First-principles data

[DFT-r2SCAN] Nb4 Ni1 Si1 Sn2 [I4/mcm]: mass per unit volume = 8.42 g/cc, energy above the convex hull of competing phases = 20 meV/atom, cohesive energy = 5.60 eV atom⁻¹, electronic DOS g(EF) = 0.40 per eV per atom
[DFT-HSE06] Li1 Se1 Tl1 [Pnma]: cell volume per atom = 23.5 Å³ per atom
[TASK] Br1 Cd2 Cl4 Li1 [P3m1]: theoretical TASK lowest direct band gap minus fundamental band gap = 0.10 eV
[DFT-PBEsol] Mo3 Tc4 Zr1 [Im-3m]: heat of formation = -0.05 eV atom⁻¹
[r²SCAN+rVV10] strontium nitride iodide [R-3m]: pressure dependence of the mean index of refraction d⟨n⟩/dP = 9.12 10⁻³ per GPa, maximum stress-optic coefficient = 8.4 per TPa, maximum acousto-optic figure of merit M2 for longitudinal waves = 3.66 10⁻¹⁵ s³/kg, largest Brillouin scattering figure of merit n⁷p²/ρv = 172 10⁻⁹ m² s/kg
[DFT-r2SCAN] B1 F1 O3 Pb2 [Cm]: theoretical energy gap = 3.74 eV
[DFT-r2SCAN] Cu2 In1 Ti2 [P4/mbm]: magnetic moment per atom = 0.00 μ_B/atom
[Boltzmann equation in r²SCAN] Ba1 In4 P4 [P-3m1], temperature: 300: directionally averaged lattice thermal conductivity κL at 300 K from the r2SCAN phonon BTE = 9.91 W/mK, coherence fraction κC/(κP + κC) at 300 K from r2SCAN BTE calculations = 1 %
[DFT-HSE06] dipotassium trisulfide [Cmc2₁]: theoretical minimum vertical gap between the valence and conduction bands = 2.41 eV
[r²SCAN+rVV10] As2 Ge1 Te4 [R-3m]: cell volume per atom = 27.5 Å³ per atom
[a learned potential, quasi-harmonic to first order, on a structure that the potential relaxed and DFT didn't] H1 Ir3 Ti2 Zr3 [P6₃/mcm]: thermal expansion coefficient along the c axis at 300 K from a machine-learned potential = 6.3 ppm/°C
[DFT-HSE06] In1 S2 Y1 [R-3m]: theoretical energy gap = 1.54 eV
[DFT-r2SCAN] Pd2PtAg [Cmmm]: heat of formation = -0.07 eV atom⁻¹
[DFT-r2SCAN] Li4MnRh6P6 [Im-3m]: highest magnetic moment on any atom = 3.06 Bohr magnetons, Js = 0.00 T, magnitude of the spin polarization at the Fermi level = 0.0 %, ferromagnetic stabilization energy relative to the lowest competing magnetic order = -49 meV per magnetic atom
[r²SCAN+rVV10] As2 Ni1 Pd1 Sr1 [I4/mmm]: theoretical energy gap = 0.00 eV
[DFT-r2SCAN] Hg2 Lu1 Na1 O4 [Pmma]: magnetic moment per atom = 0.00 μ_B/atom
[DD-r²SCANH with spin-orbit coupling] LiBi(CO3)2 [R-3]: theoretical energy gap = 5.54 eV
[DFT-r2SCAN] O13 Rb2 W4 [P2]: cell volume per atom = 15.5 Å³ per atom
[DFT-PBEsol] Ca1 Cu2 Ge2 Mg1 [P4/nmm]: heat of formation = -0.34 eV atom⁻¹
[linear response in PBEsol] La4 Lu1 [Immm]: electron-phonon mass enhancement parameter λ = 1.41
[DFT-r2SCAN] Ni11 P4 [P1]: magnetic moment per atom = 0.00 μ_B/atom
[DFT-HSE06] Al4 Ga5 Rb3 [I-4m2]: theoretical minimum vertical gap between the valence and conduction bands = 0.55 eV
[r²SCAN+rVV10] SrMgGe [Pnma]: electron density-of-states effective mass = 0.53 m_e, minimum directional electron effective mass = 0.12 m_e, maximum directional electron effective mass = 0.96 m_e, splitting between the lowest and next conduction bands at the conduction band minimum = 0.24 eV, valence-band DOS effective mass = 0.63 m_e, hole effective mass in the lightest direction = 0.31 m_e
[DFT-r2SCAN] K2PdAs2 [Cmcm]: cell volume per atom = 28.4 Å³ per atom